First-principles data

* rock-salt strontium telluride (110) surface [Fm-3m], 7.0 Å slab: DFT (PBE) (remark: doubtful: it includes the strain energy of another functional's geometry) surface energy σ 0.61 J/m2
* SnGeSeTe [Cm], (010) surface, 6.3 Å film: DFT (PBEsol) surface energy σ 0.41 J/m2
* HfTiO4 [P2/c], (001) surface, 7.6 Å film: DFT (PBEsol) surface energy σ 1.20 J/m2
* B4 magnesium sulphide (10-10) surface, 10.5 Å slab: MACE-MPA-0 (machine-learned potential) surface energy σ 0.53 J/m2
* L12 FePd3 (111) surface [Pm-3m], 4.5 Å slab: LDA (VWN) (remark: doubtful: it includes the strain energy of another functional's geometry) surface energy σ 1.92 J/m2
* ordered Hg0.8Zn0.2S (11-20) surface [R3m], 6.2 Å slab: MACE-MPA-0 (machine-learned potential) surface energy σ 0.20 J/m2
* Rh [Fm-3m], (111) surface, 6.6 Å film: vdW-DF-C09 surface energy σ 2.77 J/m2
* W2Mo (110) surface [Cmme], 3.8 Å slab: EAM (force field) surface energy σ 2.88 J/m2
* SrCoNiAs2 [I-4m2], (100) surface, 8.1 Å film: SevenNet-l3i5 (machine-learned potential) surface energy σ 0.55 J/m2
* ordered In0.6Al0.4As (11-20) surface [R3m], 6.3 Å slab: DFT (PBEsol) surface energy σ 0.64 J/m2
* InGaAlN3 (001) surface [P2_1], 4.9 Å slab: r2SCAN meta-GGA (remark: doubtful: it includes the strain energy of another functional's geometry) surface energy σ 2.18 J/m2
* ordered In0.5Al0.5N (110) surface [I-42d], 10.0 Å slab: DFT (PBEsol) surface energy σ 1.93 J/m2